Calculated properties

Formula & Symmetry & Case & Functional & Remark & Result \\
\hline
H/Ge(100)-(2×1) with H-Ge-Ge-H dimers & - & etch step (*Ge)2(*GeH)Ge(OH) + H2O(g) + H2O(g) → (*Ge)2Ge(OH)2 + *GeH2 + H2O(g) (H2O breaking the Ge-Ge dimer bond, with a second H2O as the proton's relay), simulation cell of 1.28 nm² & rev-vdW-DF2//r²SCAN+rVV10 & r2SCAN+rVV10 missed its lab check on barriers & activation energy E$_{a}$ with respect to the adsorbed reactant state 1.11 eV; relative TS energy (separated reactants = 0) 0.21 eV; reverse barrier from the adsorbed products 0.73 eV \\
β-Si$_{3}$N$_{4}$(10$\bar{1}$0) with NH$_{2}$ and NH coverages of 4.5 and 4.5 nm⁻² & - & band of the umbrella of CH3 bonded to N (6 modes per cell) at the reacting site after the step N-H* + Hf(NMe2)4 → N-Hf(NMe2)3* + HNMe2, in-plane cell area of 1.3 nm² & r²SCAN+rVV10 & such values missed their lab check in r2SCAN+rVV10; the product may have lower forms & harmonic frequency ω of the band's lowest-frequency mode 1413 1/cm; harmonic frequency ω of the band's highest-frequency mode 1449 1/cm \\
an extra Sr atom in amorphous sp²-bonded BN & - & charge 0, mean over cells' lowest sites & r²SCAN+rVV10 on r²SCAN geometries & not checked against measurements; the glass is a bond-switching model; charge or spin leaves the guest in some cells; the glass settled further in some cells & solution energy referenced to bulk Sr -2.54 eV; E$_{sol}$ (ref. free Sr atom) -4.52 eV \\
wurtzite AlN & P6$_{3}$mc & Na on the Al site (Na$_{Al}$), charge +1, spin 3/2, about C3v symmetry, nucleus: N with 3 Al at 1.88 to 1.91 Å and 1 Na at 2.19 Å, with the most spin, mean of 3 alike & HSE06 hybrid DFT & - & ¹⁴N principal hyperfine coupling constant (smallest in magnitude) -5.17 MHz; nitrogen-14 hyperfine interaction tensor eigenvalue with the middle absolute value -5.19 MHz; largest-magnitude principal value of the ¹⁴N hyperfine tensor 29.1 MHz; core contribution to A$_{iso}$(¹⁴N) -11.4 MHz \\
initially bare m-WO$_{3}$(001) at an oxygen replacement density of 0.9 nm⁻², with 2 F taking the place of each O & - & reaction O(surface) + F2(g) → 2 F(surface) + 1/2 O2(g), surface area of 1.08 nm² per cell & rev-vdW-DF2//r²SCAN+rVV10 & not checked against measurements & mean ΔE$_{rxn}$ from zero up to this coverage -3.73 eV \\
hexagonal La$_{2}$O$_{3}$ & - & defect pair of Si on the La site and interstitial O (Si$_{La}$–O$_{i}$), charge -1, on the O site with 4 La at 2.37 to 2.45 Å, atom: O with 1 Si at 1.68 Å and 3 La at 2.63 to 2.77 Å, 1.7 Å from the defect & r²SCAN ΔSCF & such values missed their lab check & ΔE$_{B}$(O 1s) relative to the same site in the perfect lattice 0.84 eV; O 1s XPS chemical shift vs. the mean of all oxygen sites in the defect-free crystal 0.97 eV; O 1s initial-state CLS vs. the equivalent site in defect-free bulk 0.32 eV; final-state relaxation contribution to the O 1s BE shift from the perfect-lattice value at the same site 0.52 eV \\
HfO2 & Pca21 & N on O's site next to Si on Hf's site, charge 0, spin 1/2, on the O site with 3 Hf at a mean 2.10 Å, about C1 symmetry, nucleus: N with 1 Si at 1.83 Å and 2 Hf at 2.24 to 2.29 Å, part of the defect and with the most spin & HSE06 hybrid DFT & this charge is never the stable one; the electron may be partly the host's own & ¹⁴N principal hyperfine coupling constant (smallest in magnitude) -12.3 MHz; nitrogen-14 hyperfine interaction tensor eigenvalue with the middle absolute value -12.9 MHz; largest-magnitude principal value of the ¹⁴N hyperfine tensor 104 MHz; core contribution to A$_{iso}$(¹⁴N) -39.5 MHz \\
intermetallic Al$_{3}$Hf & I4/mmm & TiAl3-type (D0_22), 0.2 at.% Hf-rich & PBEsol + transition-state theory with r²SCAN vibrations & the same calculation in r2SCAN missed its lab check on diffusion in compounds; a lower path may exist & in-plane (basal) diffusion activation energy Q of Hf at 300 °C (net atomic transport, not tracer) 2.84 eV; log10[D_Hf (cm² s⁻¹)] for net mass transport, not tracer diffusion, at 100 °C, ⊥ c -42.5; log10[D_Hf (cm² s⁻¹)] for net mass transport, not tracer diffusion, at 300 °C, ⊥ c -29.2; log10[D_Hf (cm² s⁻¹)] for net mass transport, not tracer diffusion, at 400 °C, ⊥ c -25.4 \\
gaseous P(NEtMe)2(OH) & - & name: bis(ethylmethylamino)(hydroxy)phosphine & binary-encounter-Bethe (BEB) theory on G0W0 levels//ωB97X-D3(BJ) & not checked against measurements & total electron impact ionisation cross-section at 70 eV 28.5 Å²; total electron impact ionisation cross-section at 100 eV 27.7 Å²; total electron impact ionisation cross-section at 200 eV 22.0 Å²; total electron impact ionisation cross-section at 500 eV 12.9 Å²; total electron impact ionisation cross-section at 1000 eV 7.79 Å² \\
amorphous InGaZnO4 & - & reaction Ga-O + HBr → Ga-Br + H-O of one molecule with one Ga-O bond, at one 1.87 Å bond picked for a low transition state, with the attacked Ga bonded to 5 O, and the leaving O to 2 Ga and 1 Zn at angles of 115° and 123° to the bond & r²SCAN+rVV10 & this method missed its lab check on reaction energies; a learned potential made the glass; other bonds change too; the search is unsure in glasses with a metal; the molecule falls apart with no barrier; the attacked bond doesn't fully break; includes a lasting rearrangement of the glass & reaction Gibbs energy at 25 °C and 1 bar partial pressure of each gas 0.20 eV; reaction Gibbs energy at 400 °C and 1 bar partial pressure of each gas 0.82 eV; reaction Gibbs energy at 900 °C and 1 bar partial pressure of each gas 1.62 eV \\
clean Si$_{0.25}$Ge$_{0.75}$(001)-(2×1) surface & - & band of the Si-H stretch of SiH bonded to two Ge and Si (one mode per cell) at the reacting site after the step PH3(g) → PH2* + H* (at the two atoms of one dimer (bare Si and bare Si)), in-plane cell area of 2.5 nm² & DFT (PBEsol) & not checked against measurements; the product may have lower forms & IR intensity per cell with the field normal to the surface 10 km/mol \\
amorphous In-Ga oxide (In:Ga = 3:1) & - & O atom (bonded to 3 In; 2.55 Å from the defect) at an O vacancy holding two H (charge +2; as one H on metal and a hydroxyl; the missing O was bonded to 3 In and 1 Ga; nearest metals In at 2.1 Å, Ga at 2.2 Å, In at 2.2 Å, In at 2.5 Å and In at 3.4 Å) & r2SCAN meta-GGA & not checked against measurements; a learned potential made the glass; without the cell's charged background, about 0.2 eV higher per unit of positive charge; with the core hole its sign may differ & O 1s binding energy shift without final-state effects, relative to the O average in the defect-free film 0.02 eV; initial-state chemical shift of the O 1s XPS binding energy from the same atom's defect-free value 0.47 eV \\
reaction Mo((CH3)3CN)2(N(CH3)2)2* → Mo((CH3)3CN)2(CH3NCH2)(N(CH3)2)* + H* on Si-terminated tetragonal MoSi2(112) precovered with 4.8 CH3 per nm² & - & in-plane cell area 1.65 nm² & rev-vdW-DF2 & the barrier may be too high, as the path starts above the reactants' lowest state; the surface itself rearranges; the layer rearranges into a higher form than its reference, and a lower one may exist & breaking C-H bond distance at the TS 2.29 angstrom; ν‡ (magnitude of the imaginary frequency, fixed slab) 95 1/cm; transition-state net Bader charge of the adsorbate -0.09 e; E$_{ZPE}$(TS) − E$_{ZPE}$(IS) -0.09 eV \\
α-In$_{2}$Se$_{3}$-type In$_{2}$SeTe$_{2}$ QL, atomic order Te-In-Se-In-Te (bottom first) & - & in a form with sixfold metals and the middle anion off-centre, on its own relaxed lattice & DFT (PBEsol) & not checked against measurements; the gap closes away from the polar form, so it's sensitive to the k-mesh & total energy referenced to the polar state 80.70 meV per 5-atom cell \\
alpha-quartz SiO$_{2}$ & - & Ir on the Si site (Ir$_{Si}$), charge -1, spin 1, about C2 symmetry, nucleus: Si with 4 O at 1.60 to 1.63 Å, 3.03 Å from the atom with the most spin, mean of 2 alike & DD-PBE0 on HSE06 geometries & - & integrated spin magnetization in the atom's Voronoi volume 0.001 electrons \\
gaseous PMe2(NHtBu) & - & name: (tert-butylamino)dimethylphosphine & G0W0@ωB97X-D3(BJ)//ωB97X-D3(BJ) & - & binding energy of the occupied level numbered 1 from the HOMO, degenerate sets counted once 8.6 eV; binding energy of the occupied level numbered 2 from the HOMO, degenerate sets counted once 8.8 eV; binding energy of the occupied level numbered 3 from the HOMO, degenerate sets counted once 11.6 eV; binding energy of the occupied level numbered 4 from the HOMO, degenerate sets counted once 12.3 eV; binding energy of the occupied level numbered 5 from the HOMO, degenerate sets counted once 12.4 eV; binding energy of the occupied level numbered 6 from the HOMO, degenerate sets counted once 13.2 eV \\
the aqueous equilibrium [Ti(C2H4NO2)2(OH)2] ⇌ [TiO(C2H4NO2)2(OH)]⁻ + H⁺ & - & ligand, in any protonation state: glycinate & LC-ωPBE-D3(BJ)/SMD//B3LYP-D4 with no outer waters and a literature proton hydration energy & the same calculation in ωB97M-V/SMD missed its lab check; the method's mean absolute error on like measurements is 4.1 log units & pKa (25 °C) 8.0 \\
cleavage by aqueous HF of the Hf–N bond in a Hf(OH)$_{3}$-NH$_{2}$ cluster modeling the oxidized surface of hafnium nitride & - & 1 M etchant, 3 more waters treated explicitly, bond from the metal to the incoming group forms first & ωB97M-V/SMD//B3LYP-D4 & this method missed its lab check; the change with temperature is unreliable; the metal has fewer neighbors than in many solids, so may react far more easily than its film; the metal may hold too few waters; ωB97M-V's barriers on metals are below measured ones & Gibbs free energy barrier at 80 °C (largest rise from the reactants or any preceding minimum) 51.7 kJ/mol; lg(k/s⁻¹) per bond from Eyring theory at 80 °C and c(etchant) = 1 mol/L 5.2 \\
IrSi (iridium silicide) & Pnma & vacancy-assisted Ni migration, Ir-substitutional, in a pair with V_Ir, axes chosen so that c > a > b, rich limits at Δμ$_{i}$ = 0 or zero vacancy formation energy, whichever is reached first, without other compounds & PBEsol on r²SCAN geometries & the same calculation in r2SCAN missed its lab check; an upper bound; diffusion in real samples may be far faster & activation energy of diffusion with equilibrium vacancies, Ir-rich 4.83 eV; activation energy of diffusion with equilibrium vacancies, Si-rich 3.38 eV \\
In$_{2}$O$_{3}$ (amorphous) & - & O atom (neighbours In at 2.07 Å (which has 5 O), In at 2.19 Å (5 O), In at 2.24 Å (5 O), In at 2.46 Å (6 O); 2.88 Å from the defect) at an O vacancy holding one H (charge +1; as H on metal; the missing O was bonded to 4 In; nearest metals In at 2.2 Å, In at 2.3 Å, In at 2.3 Å, In at 2.6 Å and In at 3.9 Å) & LAK ΔSCF on r²SCAN geometries & not checked against measurements; a learned potential made the glass; without the cell's charged background, about 0.2 eV higher per unit of positive charge & core-electron binding energy shift ΔCEBE of O 1s from the O mean in the defect-free film 0.33 eV \\
cleavage of the Zr–O bond by aqueous OH⁻ in the Zr(OH)$_{3}$-OZr(OH)$_{3}$ cluster model of ZrO$_{2}$ & - & no additional explicit H2O molecules, 1 mol/L etchant, hydrolytic route & PBE0-D3(BJ)/SMD//B3LYP-D4 & this method missed its lab check; the change with temperature is unreliable; the metal has fewer neighbors than in many solids, so may react far more easily than its film; the metal may hold too few waters; with so few waters the barrier may be far off; ωB97M-V's barriers on metals are below measured ones; forms with a further bridge, which can be much lower, were left out & lg(k/s⁻¹) per bond from Eyring theory at 80 °C and c(etchant) = 1 mol/L 1.8 \\
a-SiCN:H with 21 at.% H (modeled as Si$_{46}$N$_{32}$C$_{26}$H$_{28}$) & - & reaction Si-N + H2 → Si-H + H-N of one molecule with one Si-N bond, single typical site: bond length 1.79 Å, Si under attack with 4 N neighbors, departing N with 3 Si neighbors and angles to the bond of 115° and 124° & r²SCAN+rVV10 & the glass is a bond-switching model; this glass's gap and easiest reactions may be those of defects & zero-point energy correction to the pre-reaction complex energy (relative to the free gas and the empty glass) 0.16 eV; ZPE of the transition state minus that of the free gas and the empty glass 0.12 eV; ZPE correction to the reaction energy (from the gas-phase molecule and pristine glass) 0.32 eV \\
amorphous La2Si2O7 & - & reaction Si-O + NH3 → Si-NH2 + H-O of one molecule with one Si-O bond, at one 1.61 Å bond picked as typical, with the attacked Si bonded to 4 O, and the leaving O to 1 Si and 2 La at angles of 95° and 139° to the bond & transition-state theory on r²SCAN+rVV10 & not checked against measurements; a learned potential made the glass; other bonds change too; may be several orders of magnitude too high; the search is unsure in glasses with a metal; the attacked bond doesn't fully break; no tunnelling or back reaction & log₁₀ k$_{eff}$ (effective rate per bond in s⁻¹, equilibrium with 1 bar gas, 25 °C) -32.1 \\
reaction NiCp(NO)* → Ni(Cp)* + NO* on Si-terminated NiSi2(111) precovered with 15.6 Si per nm² & - & in-plane cell area 1.15 nm² & rev-vdW-DF2 & the surface itself rearranges; the layer rearranges into a lower form than its reference & breaking Ni-N bond distance at the TS 2.60 angstrom; ν‡ (magnitude of the imaginary frequency, fixed slab) 35 1/cm; transition-state net Bader charge of the adsorbate -2.32 e; E$_{ZPE}$(TS) − E$_{ZPE}$(IS) -0.03 eV \\